At the r2SCAN meta-GGA level, MgCdZnTe3 (P3m1) shows a static dielectric constant of 9.5.